Computed values

| Compound | Method | Remark | Result |
|---|---|---|---|
| amorphous SiO2 on InAs | dielectric-dependent PBE0 | a learned potential made the glass; this method failed its lab check | calculated insulator band gap 9.830 eV |
| largely disordered CaSr/ZrO₂ interface | r²SCAN | a learned potential made the glass | Φm of the separated electrode 2.772 eV; work of separation W_sep without relaxation 3.717 J/m2 |
| InAlP (93.75% In)/InGaAs (87.5% In), pseudomorphic on InP(001) | HSE06+SOC | - | conduction band offset ΔEc (positive if lower in In₀.₉₃₇₅Al₀.₀₆₂₅P) -0.544 eV; valence band offset ΔEv (positive if lower in In₀.₈₇₅Ga₀.₁₂₅As) -0.570 eV; calculated band gap Eg of In₀.₉₃₇₅Al₀.₀₆₂₅P 1.483 eV; calculated band gap Eg of In₀.₈₇₅Ga₀.₁₂₅As 0.369 eV |
| NiGe in contact with O-terminated diamond(110) | r²SCAN with HSE06 band edges | this method failed its lab check | Schottky barrier height for electrons 4.58 eV; Schottky barrier height for holes 0.72 eV |
| ErAs in contact with CdZnTe₂(001) | r²SCAN | - | specific interfacial energy 0.34 J/m2 |
| Ag(111) on MoSi-ended Mo5Si3(110) (W5Si3 structure) | r²SCAN+rVV10 | - | interfacial work of separation 2.67 J/m2; work of adhesion Wad (at most 2γ_metal) 2.48 J/m2; θc 0 degrees; metal–substrate distance 2.12 Å |
| Ta₃Si/ZrO₂ interface | r²SCAN with HSE06 band edges | a learned potential made the glass; doubtful | Schottky barrier height for holes 3.874 eV |
| Ni2In3 on 4H-SiC(0001) | r²SCAN with HSE06 band edges | this method failed its lab check | Schottky barrier height for electrons 1.19 eV; Schottky barrier height for holes 1.94 eV |
| TaAl₃ in contact with AlGaN₂(0001̄) | r²SCAN with HSE06 band edges | this method failed its lab check | Schottky barrier height for electrons 0.89 eV; Schottky barrier height for holes 3.29 eV |
| F4̄3m GaN(110) with an I4₁22 CdAs₂(100) overlayer | r²SCAN+rVV10 | - | interfacial work of separation 1.00 J/m2; shortest nearest-neighbour distance across the interface 2.20 Å; interface dipole -0.40 eV |
| P-6m2 MoP(10-10) on P63/mmc Ti2AlC(0001) | r²SCAN+rVV10 | - | interfacial work of separation 4.98 J/m2; shortest nearest-neighbour distance across the interface 2.33 Å; Φ(MoP) − Φ(Ti₂AlC) 0.57 eV |
| P63/mmc WSe2(0001) on R-3m SrCN2(01-12) | r²SCAN+rVV10 with HSE06 band edges | - | valence band offset ΔEv (positive if lower in SrCN₂) 0.26 eV; conduction band offset ΔEc (positive if lower in SrCN₂) -2.73 eV |
| Ag(Cr) solid solution | r²SCAN | - | change in stacking fault energy per unit solute concentration 0.301 mJ/m² per at.%; SF energy of the undoped metal 18.212 mJ/m²; volume change per dissolved impurity atom -0.605 Å^3 |
| F4̄3m BAs(110) with an I222 Ag₂BaSnS₄(001) overlayer | r²SCAN+rVV10 | - | interfacial work of separation 0.80 J/m2; shortest nearest-neighbour distance across the interface 1.89 Å; interface dipole -0.42 eV |
| Tl3Ni on amorphous ZrO2 | r²SCAN | a learned potential made the glass | Φm of the separated electrode 3.511 eV; work of separation W_sep without relaxation 0.311 J/m2 |
| Mg-terminated cubic perovskite-type KMgF₃(001) covered by CuAu(101) | r²SCAN+rVV10 with HSE06 band edges | - | Schottky barrier height for electrons 4.84 eV |
| zircon-type HfSiO₄(100) covered by CuZn(110) | r²SCAN+rVV10 | this method failed a lab check: a work of adhesion's change between two substrates | interfacial work of separation 0.83 J/m2; work of adhesion Wad (at most 2γ_metal) 0.83 J/m2; θc 119 degrees |
| Y5Ge3 on InAs(110) | r²SCAN with HSE06 band edges | this method failed its lab check | Schottky barrier height for electrons -0.34 eV; Schottky barrier height for holes 0.58 eV |
| spinel-type MgGa₂O₄(001) covered by Rh(001) | r²SCAN+rVV10 | - | metal–substrate distance 2.20 Å |
| Pnma BaCl₂(100) with a Fm3̄m HfN(100) overlayer | r²SCAN+rVV10 | - | shortest nearest-neighbour distance across the interface 2.68 Å; interface dipole -0.81 eV |
| Fd3̄m ZnGa₂O₄(100) with a Fm3̄m Co₂FeAl(100) overlayer | r²SCAN+rVV10 | - | shortest nearest-neighbour distance across the interface 1.75 Å; interface dipole -1.93 eV |
| crystalline AlTi on amorphous ZrO2 with 4.5 O/nm² between them | r²SCAN with HSE06 band edges | a learned potential made the glass; doubtful | Schottky barrier height for holes 4.024 eV |
| I4̄2d AgInTe₂(110) with a P3̄m1 CaMg₂N₂(0001) overlayer | r²SCAN+rVV10 | - | interfacial work of separation 0.54 J/m2; shortest nearest-neighbour distance across the interface 2.13 Å; interface dipole -1.68 eV |
| NbTl/HfSiO₄ interface | r²SCAN | a learned potential made the glass; this method failed a lab check: effective work function on HfO₂ | metal gate effective work function 4.229 eV |